Calculations on the reaction Ti(CH3CH(CH3)O)* → Ti* + CH3CH(CH3)O* on Si/Ti-terminated C54-TiSi2(131) (axes a < b < c) with optB88-vdW//rev-vdW-DF2 (remark: the same calculation in rev-vdW-DF2 missed its lab check) yield an activation barrier from the adsorbed reactant of 0.67 eV.
With RPBE//rev-vdW-DF2, we obtain for the reaction Ru(CH3C(CH2)CHC(CH2)CH2)(dmpd)* → Ru(dmpd)* + CH3C(CH2)CHC(CH2)CH2* on Ru(10-15) (dmpd: 2,4-dimethylpentadienyl) (remark: only an estimate, as no saddle converged) an activation barrier from the adsorbed reactant of 0.66 eV.